First-principles data

- Ga3AlAs2Sb2 (Cmm2): GGA-PBEsol shear modulus (Hill average) 34.80 GPa, Young's modulus (Hill average) 87.33 GPa, Poisson's ratio (Hill average) 0.255, Vickers hardness (empirical estimate) 5.255 GPa, longitudinal speed of sound in a polycrystal 4.554 km/s, transverse speed of sound in a polycrystal 2.613 km/s
- KSrAs (F-43m): SevenNet-l3i5 (machine-learned potential) shear modulus (Hill average) 10.12 GPa, Young's modulus (Hill average) 26.51 GPa, elastic constant C11 44.12 GPa, elastic constant C12 12.71 GPa, elastic constant C44 7.49 GPa, Poisson's ratio (Hill average) 0.309
- K4Na3AgO4 (I-42m): GGA-PBEsol shear modulus (Hill average) 16.34 GPa, Young's modulus (Hill average) 43.53 GPa, highest zone-centre vibration of the computed cell 329.5 cm⁻¹, energy of mixing from KNaO and KAgO in the P4/nmm structure -1.356 meV/atom, Poisson's ratio (Hill average) 0.332, longitudinal speed of sound in a polycrystal 4.404 km/s
- TaAu5 (C2/m): MACE-MPA-0 (machine-learned potential) (remark: doubtful: it relaxed to a cell whose proportions differ from the given one's by over 8%) shear modulus (Hill average) 26.91 GPa, Young's modulus (Hill average) 76.16 GPa, Poisson's ratio (Hill average) 0.415, longitudinal speed of sound in a polycrystal 3.203 km/s, transverse speed of sound in a polycrystal 1.220 km/s, elastic Debye temperature 157.7 K
- MgZn4Te5 (I-4m2): PET-MAD-S 1.6 (machine-learned potential) shear modulus (Hill average) 21.28 GPa, Young's modulus (Hill average) 55.00 GPa, elastic constant C11 77.91 GPa, elastic constant C12 18.78 GPa, elastic constant C13 34.99 GPa, elastic constant C33 63.94 GPa
- SrPbTeO6 (P312): MACE-MPA-0+D3(BJ) (machine-learned potential) shear modulus (Hill average) 38.31 GPa, Young's modulus (Hill average) 99.24 GPa, elastic constant C11 188.4 GPa, elastic constant C12 103.2 GPa, elastic constant C13 38.66 GPa, elastic constant C33 83.64 GPa
- Ta4ZnAlN2 (P-6m2): PET-OMat-S (machine-learned potential) shear modulus (Hill average) 69.83 GPa, Young's modulus (Hill average) 185.3 GPa, elastic constant C11 224.2 GPa, elastic constant C12 131.7 GPa, elastic constant C13 154.9 GPa, elastic constant C33 309.6 GPa
- ScIn2AlN4 (R-3m): PET-OMAD-S (machine-learned potential) shear modulus (Hill average) 108.5 GPa, Young's modulus (Hill average) 275.5 GPa, elastic constant C11 355.6 GPa, elastic constant C12 137.6 GPa, elastic constant C13 101.4 GPa, elastic constant C33 404.1 GPa
- InHgBi2As2 (Pm): PET-OMat-S (machine-learned potential) shear modulus (Hill average) 9.09 GPa, Young's modulus (Hill average) 24.72 GPa, Poisson's ratio (Hill average) 0.360, longitudinal speed of sound in a polycrystal 2.203 km/s, transverse speed of sound in a polycrystal 1.031 km/s, elastic Debye temperature 113.0 K
- AlZrZn2 (P4/mmm): PET-MAD-S 1.6 (machine-learned potential) (remark: doubtful: it relaxed to a cell whose proportions differ from the given one's by over 8%) shear modulus (Hill average) 35.06 GPa, Young's modulus (Hill average) 94.16 GPa, elastic constant C11 126.9 GPa, elastic constant C12 90.89 GPa, elastic constant C13 72.61 GPa, elastic constant C33 175.9 GPa
- Cd2GeSiAsP3 (P1): PET-OMAD-S (machine-learned potential) shear modulus (Hill average) 33.78 GPa, Young's modulus (Hill average) 87.78 GPa, highest zone-centre vibration of the computed cell 452.6 cm⁻¹, energy of mixing from Cd2GeSiP4 and Cd2GeSiAs4 in the I-4 structure 1.918 meV/atom, Poisson's ratio (Hill average) 0.299, longitudinal speed of sound in a polycrystal 5.050 km/s
- Zr3RuCd2 (P4/mmm): PET-OMat-S (machine-learned potential) shear modulus (Hill average) 25.17 GPa, Young's modulus (Hill average) 69.76 GPa, elastic constant C11 142.8 GPa, elastic constant C12 89.08 GPa, elastic constant C13 87.92 GPa, elastic constant C33 110.8 GPa
- Ba4CaBi2O2 (P4/mmm): GGA-PBEsol shear modulus (Hill average) 19.71 GPa, Young's modulus (Hill average) 50.94 GPa, elastic constant C11 58.98 GPa, elastic constant C12 37.93 GPa, elastic constant C13 24.26 GPa, elastic constant C33 77.22 GPa
- In2GaAlSb3As (P1): GGA-PBEsol shear modulus (Hill average) 26.36 GPa, Young's modulus (Hill average) 67.34 GPa, highest zone-centre vibration of the computed cell 324.7 cm⁻¹, energy of mixing from In2GaAlAs4 and In2GaAlSb4 in the I-4 structure 10.93 meV/atom, Poisson's ratio (Hill average) 0.277, Vickers hardness (empirical estimate) 3.981 GPa
- Hf3RuCd2 (P4/mmm): PET-OMat-S (machine-learned potential) shear modulus (Hill average) 37.81 GPa, Young's modulus (Hill average) 101.4 GPa, elastic constant C11 170.3 GPa, elastic constant C12 81.60 GPa, elastic constant C13 88.44 GPa, elastic constant C33 114.1 GPa
- LiMgHgAs (F-43m): GGA-PBEsol shear modulus (Hill average) 25.52 GPa, Young's modulus (Hill average) 66.05 GPa, elastic constant C11 108.1 GPa, elastic constant C12 26.24 GPa, elastic constant C44 18.41 GPa, Poisson's ratio (Hill average) 0.294
- Hg2Cd4SeTe5 (P3m1): GGA-PBEsol shear modulus (Hill average) 13.69 GPa, Young's modulus (Hill average) 37.09 GPa, elastic constant C11 65.09 GPa, elastic constant C12 33.96 GPa, elastic constant C13 29.36 GPa, elastic constant C33 68.51 GPa
- AgIn2AsS2 (I-4m2): MACE-MPA-0 (machine-learned potential) shear modulus (Hill average) 16.16 GPa, Young's modulus (Hill average) 43.85 GPa, elastic constant C11 79.11 GPa, elastic constant C12 30.91 GPa, elastic constant C13 44.64 GPa, elastic constant C33 61.93 GPa
- BeZn2SeTe2 (P63mc): MACE-MPA-0 (machine-learned potential) shear modulus (Hill average) 24.59 GPa, Young's modulus (Hill average) 64.07 GPa, elastic constant C11 87.97 GPa, elastic constant C12 39.63 GPa, elastic constant C13 29.31 GPa, elastic constant C33 116.1 GPa
- Hg2Zn3S4Se (R3m): PET-OMAD-S (machine-learned potential) shear modulus (Hill average) 23.10 GPa, Young's modulus (Hill average) 61.90 GPa, elastic constant C11 92.47 GPa, elastic constant C12 49.89 GPa, elastic constant C13 43.97 GPa, elastic constant C33 123.4 GPa
- FeRhF6 (R-3): PET-OMat-S (machine-learned potential) shear modulus (Hill average) 34.13 GPa, Young's modulus (Hill average) 77.28 GPa, elastic constant C11 71.37 GPa, elastic constant C12 -8.79 GPa, elastic constant C13 32.23 GPa, elastic constant C33 94.72 GPa
- ordered Mg0.2Cd0.8Te (R3m): PET-MAD-S 1.6 (machine-learned potential) shear modulus (Hill average) 9.77 GPa, Young's modulus (Hill average) 26.92 GPa, elastic constant C11 53.72 GPa, elastic constant C12 30.09 GPa, elastic constant C13 26.68 GPa, elastic constant C33 57.51 GPa
- anti-Ruddlesden-Popper Sr4Sb2O (I4/mmm): MACE-MPA-0 (machine-learned potential) shear modulus (Hill average) 26.60 GPa, Young's modulus (Hill average) 65.65 GPa, elastic constant C11 81.10 GPa, elastic constant C12 19.91 GPa, elastic constant C13 22.48 GPa, elastic constant C33 78.49 GPa
- Ba2HgAsSb (P21/m): PET-OMAD-S (machine-learned potential) shear modulus (Hill average) 16.22 GPa, Young's modulus (Hill average) 41.04 GPa, Poisson's ratio (Hill average) 0.265, longitudinal speed of sound in a polycrystal 2.846 km/s, transverse speed of sound in a polycrystal 1.610 km/s, elastic Debye temperature 161.9 K
- ordered NbAs0.75P0.25 (C2): r²SCAN shear modulus (Hill average) 101.5 GPa, Young's modulus (Hill average) 255.7 GPa, highest zone-centre vibration of the computed cell 350.9 cm⁻¹, energy of mixing from NbAs and NbP in the I41md structure 10.63 meV/atom, Poisson's ratio (Hill average) 0.260, longitudinal speed of sound in a polycrystal 6.419 km/s
- Zr5V (C2/m): MACE-MPA-0 (machine-learned potential) shear modulus (Hill average) 26.18 GPa, Young's modulus (Hill average) 71.21 GPa, Poisson's ratio (Hill average) 0.360, longitudinal speed of sound in a polycrystal 4.308 km/s, transverse speed of sound in a polycrystal 2.014 km/s, elastic Debye temperature 241.9 K
- Sc3Ir2Cu (P4/mmm): HSE shear modulus (Hill average) 74.45 GPa, Young's modulus (Hill average) 188.1 GPa, elastic constant C11 272.7 GPa, elastic constant C12 69.37 GPa, elastic constant C13 85.37 GPa, elastic constant C33 183.1 GPa
- MnPt5 (Cmmm): SevenNet-0 (machine-learned potential) shear modulus (Hill average) 33.98 GPa, Young's modulus (Hill average) 96.58 GPa, Poisson's ratio (Hill average) 0.421, longitudinal speed of sound in a polycrystal 3.650 km/s, transverse speed of sound in a polycrystal 1.348 km/s, elastic Debye temperature 183.8 K
- aluminum orthoniobate (P2/c): r²SCAN shear modulus (Hill average) 96.29 GPa, Young's modulus (Hill average) 252.2 GPa, highest zone-centre vibration of the computed cell 849.0 cm⁻¹, Poisson's ratio (Hill average) 0.310, longitudinal speed of sound in a polycrystal 8.293 km/s, transverse speed of sound in a polycrystal 4.354 km/s
- Ti6MoWCo4 (I4/mmm): SevenNet-0 (machine-learned potential) shear modulus (Hill average) 14.25 GPa, Young's modulus (Hill average) 41.61 GPa, highest zone-centre vibration of the computed cell 230.6 cm⁻¹, energy of mixing from Ti3WCo2 and Ti3MoCo2 in the P4/mmm structure -4.051 meV/atom, Poisson's ratio (Hill average) 0.460, longitudinal speed of sound in a polycrystal 4.925 km/s
- CsSrH2F (P4/mmm): PET-MAD-S 1.6+D3(BJ) (machine-learned potential) shear modulus (Hill average) 18.65 GPa, Young's modulus (Hill average) 45.35 GPa, elastic constant C11 53.89 GPa, elastic constant C12 3.51 GPa, elastic constant C13 8.89 GPa, elastic constant C33 101.6 GPa
- CaSnP2O8 (C2/m): GGA-PBEsol shear modulus (Hill average) 49.28 GPa, Young's modulus (Hill average) 120.6 GPa, Poisson's ratio (Hill average) 0.223, longitudinal speed of sound in a polycrystal 6.021 km/s, transverse speed of sound in a polycrystal 3.594 km/s